formula, space group, case, theory, result
(001)-oriented Sr2Au4GaSi3 surface, "P-4m2, No. 115", "Sr termination above Si and, on the other side, Au termination above GaSi", r2SCAN, mean surface energy γ 1.17 J/m^2; half the trace of the mean surface stress tensor (tensile positive) 0.4 N/m
(110)-oriented ScNb2Al4 surface, "I4/mmm, No. 139", "Al termination above 2 Nb and, on the other side, ScAl2 termination above Al", r2SCAN, mean surface energy γ 1.89 J/m^2; half the trace of the mean surface stress tensor (tensile positive) 2.4 N/m
(001)-oriented La2CuAl7 surface, "P4mm, No. 99", "La termination above Al, 2 Al and Cu and, on the other side, Al termination above 2 Al", r2SCAN, mean surface energy γ 1.30 J/m^2; half the trace of the mean surface stress tensor (tensile positive) 0.7 N/m
(110)-oriented AgMg2GaS4 surface, "I-42m, No. 121", "S termination above 2 Mg and, on the other side, AgGaS2 termination above S", r2SCAN, mean surface energy γ 0.59 J/m^2; occupied surface-state level above the bulk VBM 0.19 eV; half the trace of the mean surface stress tensor (tensile positive) 0.2 N/m
(001)-oriented Mn2FeWO6 surface, "P1, No. 1", "Fe termination above 3 O and, on the other side, Mn termination above 3 O", r2SCAN+U, mean surface energy γ 0.67 J/m^2; unoccupied surface-state position below the conduction band edge 0.16 eV; half the trace of the mean surface stress tensor (tensile positive) -1.7 N/m
(101)-oriented Sc4Bi2O surface, "I4/mmm, No. 139", "Bi termination above Sc and, on the other side, Sc termination above ScO", r2SCAN, mean surface energy γ 1.05 J/m^2; half the trace of the mean surface stress tensor (tensile positive) 1.5 N/m
(010)-oriented TaPt3 surface, "Pmmn, No. 59", "2 Pt termination above TaPt and, on the other side, TaPt termination above 2 Pt", r2SCAN, mean surface energy γ 2.52 J/m^2; half the trace of the mean surface stress tensor (tensile positive) 2.1 N/m
Ca12Zn5In, Immm, "(011) surface, ending in 2 Ca over Zn", r2SCAN, mean surface energy γ 0.64 J/m^2; half the trace of the mean surface stress tensor (tensile positive) 0.7 N/m
(100)-oriented ScHf6N8 surface, "Fm-3m, No. 225", "Hf4N4 termination above ScHf2N4 and, on the other side, ScHf2N4 termination above Hf4N4", r2SCAN, mean surface energy γ 1.61 J/m^2; half the trace of the mean surface stress tensor (tensile positive) 3.1 N/m
(001)-oriented PrCuAl3 surface, "I4mm, No. 107", "Pr termination above Al and, on the other side, Cu termination above 2 Al", r2SCAN, mean surface energy γ 1.53 J/m^2; half the trace of the mean surface stress tensor (tensile positive) 0.4 N/m
(101)-oriented YNiB4 surface, "I4/mmm, No. 139", "2 B termination above 2 Ni and, on the other side, NiB2 termination above Y", r2SCAN, mean surface energy γ 2.64 J/m^2; half the trace of the mean surface stress tensor (tensile positive) 2.1 N/m
Fe6Al2B, P-62m, "(11-20) surface, ending in Fe over 2 Fe and Al2B and, on the other side, ending in Fe over 2 Fe", r2SCAN, mean surface energy γ 2.21 J/m^2; half the trace of the mean surface stress tensor (tensile positive) 2.9 N/m
(010)-oriented Pt2PdAl surface, "Fmmm, No. 69", "Pd2Al2 termination above Pt and, on the other side, Pt termination above 2 Pt", r2SCAN, mean surface energy γ 1.93 J/m^2; half the trace of the mean surface stress tensor (tensile positive) 2.1 N/m
(0001)-oriented ε-InSe surface, "P-6m2, No. 187", Se termination above In, r2SCAN+rVV10, mean surface energy γ 0.13 J/m^2; cleavage energy E_cl 16.0 meV/Å²; half the trace of the mean surface stress tensor (tensile positive) 0.1 N/m
(100)-oriented MgIn surface, "P4/mmm, No. 123", "Mg termination above In and, on the other side, In termination above Mg", r2SCAN, mean surface energy γ 0.69 J/m^2; half the trace of the mean surface stress tensor (tensile positive) 0.8 N/m
(20-1)-oriented Ca2Zn3Ga surface, "Cm, No. 8", "CaZn termination above Zn and, on the other side, CaGa termination above Zn", r2SCAN, mean surface energy γ 0.73 J/m^2; half the trace of the mean surface stress tensor (tensile positive) 0.6 N/m
ErIrSn, P-62m, "(11-21) surface, ending in IrSn over Er and, on the other side, ending in 2 Ir over 2 Er", r2SCAN, mean surface energy γ 1.28 J/m^2; half the trace of the mean surface stress tensor (tensile positive) 1.7 N/m
(001)-oriented IrGa3 surface, "P42/mnm, No. 136", "Ga termination above half a plane of Ga and IrGa and, on the other side, half a plane of Ga termination above IrGa", r2SCAN, mean surface energy γ 0.91 J/m^2; half the trace of the mean surface stress tensor (tensile positive) 1.4 N/m
(0001)-oriented TiNbGaC surface, "P-6m2, No. 187", "Ga termination above Ti and, on the other side, Ti termination above C", r2SCAN, mean surface energy γ 2.31 J/m^2; half the trace of the mean surface stress tensor (tensile positive) 1.5 N/m
(100)-oriented YHfRh2 surface, "P4/mmm, No. 123", "2 Rh termination above YHf and, on the other side, YHf termination above 2 Rh", r2SCAN, mean surface energy γ 2.08 J/m^2; half the trace of the mean surface stress tensor (tensile positive) -0.4 N/m
(110)-oriented ScAl7N8 surface, "Cm, No. 8", "ScAl termination above 2 N and, on the other side, 2 Al termination above 2 N and 2 N", r2SCAN, mean surface energy γ 2.98 J/m^2; half the trace of the mean surface stress tensor (tensile positive) 0.6 N/m
(110)-oriented NpAl2 surface, "Fd-3m, No. 227", "NpAl termination above Al and, on the other side, Al termination above NpAl", r2SCAN, mean surface energy γ 1.49 J/m^2; half the trace of the mean surface stress tensor (tensile positive) 0.9 N/m
Ag2InGaS4, I-4, "(102) surface, ending in Ag2InGaS3 over S and, on the other side, ending in S over Ag2InGaS3", r2SCAN, mean surface energy γ 0.50 J/m^2; occupied surface-state level above the bulk VBM 0.27 eV; half the trace of the mean surface stress tensor (tensile positive) 0.2 N/m
(0001)-oriented ZnNi4O8 surface, "R-3m, No. 166", "Zn termination above 4 O and, on the other side, 4 O termination above 4 Ni", r2SCAN, mean surface energy γ 1.00 J/m^2; half the trace of the mean surface stress tensor (tensile positive) -0.1 N/m